With r²SCAN, we obtain for Mg₃Rh₂Cu (P4/mmm, no. 123) a N(E) within ~0.2 eV of E_F of 0.314 states/eV per atom.
Calculations on the (100) surface of La4SnSe3 (I4/mmm) (12.3 Å film) with HSE yield a N(E) within ~0.2 eV of E_F of 0.284 states/eV per atom.
Calculations on the (11-20) surface of FeCo4Ni (P3m1) (6.1 Å film) with HSE12 (remark: doubtful: the cells may differ in a second way, such as a distortion that only some of them made, so their differences needn't come from the stated change) yield a N(E) within ~0.2 eV of E_F of 0.134 states/eV per atom and a spin polarization around the Fermi energy of 59.33 %.
With DFT-LDA, we obtain for PdGeBi (C2/m) a N(E) within ~0.2 eV of E_F of 0.365 states/eV per atom.
Calculations on the (112̄0) face of MgSc₂Pd₄Sn (R3̄m, no. 166) (4.6 Å film) with WC (remark: doubtful) yield a N(E) within ~0.2 eV of E_F of 0.502 states/eV per atom.
Calculations on LaIrRhAs₂ (P4/nmm, no. 129) with OFR2 yield a N(E) within ~0.2 eV of E_F of 0.701 states/eV per atom.
With HSE, we obtain for Ni₃CuAl₃ (R3m, no. 160) a N(E) within ~0.2 eV of E_F of 0.426 states/eV per atom.
Calculations on the (010) face of PuNiC₂ (Amm2, no. 38) (6.8 Å film) with r²SCAN (remark: doubtful: the cell isn't fully relaxed) yield a N(E) within ~0.2 eV of E_F of 0.678 states/eV per atom, a spin polarization around the Fermi energy of 51.87 % and a largest atomic spin magnetic moment of 4.851 μB.
With GGA-PBEsol, we obtain for MgScAu₂ (Fm3̄m, no. 225) a N(E) within ~0.2 eV of E_F of 0.508 states/eV per atom and a mean Fermi speed of 7.297 10⁵ m/s.
Calculations on the (112̄0) face of Au₃AgZn₄ (R3̄m, no. 166) (6.6 Å film) with r²SCAN yield a N(E) within ~0.2 eV of E_F of 0.280 states/eV per atom.
Calculations on the (112̄0) face of Ti₂Nb₂C₃N (R3̄m, no. 166) (7.7 Å film) with GGA-PBEsol yield a N(E) within ~0.2 eV of E_F of 0.382 states/eV per atom.
Calculations on the (100) face of Ti₂Al₃ (I4/mmm, no. 139) (8.3 Å film) with optB86b-vdW yield a N(E) within ~0.2 eV of E_F of 0.865 states/eV per atom.
Calculations on the (010) face of Ba₂Au₆AgZn (C2/m, no. 12) (6.9 Å film) with DFT-LDA (remark: doubtful) yield a N(E) within ~0.2 eV of E_F of 0.313 states/eV per atom.
Calculations on the (101̄0) face of ZrNiGe (P6₃mc, no. 186) (10.6 Å film) with r2SCAN+rVV10 yield a N(E) within ~0.2 eV of E_F of 0.623 states/eV per atom.
Calculations on TaAu5 (P4/mmm) with HSE yield a N(E) within ~0.2 eV of E_F of 0.355 states/eV per atom.
Calculations on the (112̄0) face of Sc₄Ag₂CuAl (R3̄m, no. 166) (4.7 Å film) with GGA-PBEsol yield a N(E) within ~0.2 eV of E_F of 1.387 states/eV per atom.
With vdW-DF-cx, we obtain for the (112̄0) face of Hf₃ZrC₂N₂ (R3m, no. 160) (8.1 Å film) a N(E) within ~0.2 eV of E_F of 0.301 states/eV per atom.
Calculations on VPd₃ (Pm3̄m, no. 221) with r²SCAN (remark: doubtful) yield a N(E) within ~0.2 eV of E_F of 0.940 states/eV per atom and a spin polarization around the Fermi energy of 69.43 %.
Calculations on the (112̄0) face of BaIrPdO₆ (P312, no. 149) (10.5 Å film) with GGA-PBEsol (remark: doubtful) yield a N(E) within ~0.2 eV of E_F of 0.518 states/eV per atom, a spin polarization around the Fermi energy of 40.32 % and a largest atomic spin magnetic moment of 0.369 μB.
Calculations on the (110) surface of Pt5Ag (P4/mmm) (5.9 Å film) with r²SCAN yield a N(E) within ~0.2 eV of E_F of 1.368 states/eV per atom.
Calculations on a (100) film of RhAs (about 11 Å thick, with Zr for the outermost As) with r²SCAN yield a N(E) within ~0.2 eV of E_F of 0.387 states/eV per atom.
With r2SCAN+SOC, we obtain for BaPdSn₃ (I4mm, no. 107) a N(E) within ~0.2 eV of E_F of 0.331 states/eV per atom.
With GGA-PBEsol, we obtain for the (110) face of Zr₅Ru (P4/mmm, no. 123) (6.9 Å film) a N(E) within ~0.2 eV of E_F of 1.232 states/eV per atom.
Calculations on TaW₅Mo (Fmm2, no. 42) with r²SCAN yield a N(E) within ~0.2 eV of E_F of 0.383 states/eV per atom.
With WC, we obtain for the (110) surface of Heusler ScCu2Ga (Fm-3m) (10.8 Å film) a N(E) within ~0.2 eV of E_F of 0.507 states/eV per atom.
With SG4, we obtain for a nanosheet of TaSn₄S₅Se₅ (Cm, no. 8) (2 layers) a N(E) within ~0.2 eV of E_F of 0.115 states/eV per atom.
With GGA-PBEsol, we obtain for the (100) surface of IrCuZnGa (I-4m2) (7.6 Å film) a N(E) within ~0.2 eV of E_F of 0.401 states/eV per atom.
Calculations on the (100) face of MoPt₃ (I4/mmm, no. 139) (5.8 Å film) with mBEEF yield a N(E) within ~0.2 eV of E_F of 1.087 states/eV per atom.
With WC, we obtain for the (100) face of Ru₃Ir (Pmmn, no. 59) (4.3 Å film) a N(E) within ~0.2 eV of E_F of 1.520 states/eV per atom.
Calculations on Ta₅Rh₄Pd (P4/mmm, no. 123) with r²SCAN yield a N(E) within ~0.2 eV of E_F of 0.726 states/eV per atom.
Calculations on the (112̄0) face of GdCuGe (P6₃/mmc, no. 194) (8.4 Å film) with SOGGA yield a N(E) within ~0.2 eV of E_F of 0.408 states/eV per atom, a spin polarization around the Fermi energy of 23.64 % and a largest atomic spin magnetic moment of 6.809 μB.
With DFT-LDA, we obtain for the (010) face of Sc₅SbSe₄ (Immm, no. 71) (9.7 Å film) a N(E) within ~0.2 eV of E_F of 0.737 states/eV per atom.